Simulation summary

Crystal & Space group & Functional & Remark & Result \\
\hline
TaSe3 & P21/m & r2SCAN meta-GGA & only rough, in a semimetal & ratio of the two largest principal plasma energies (smaller/larger) 0.39 \\
Mg$_3$B$_4$O & R$\bar{3}$m & r2SCAN meta-GGA & - & bulk elastic modulus 155 GPa \\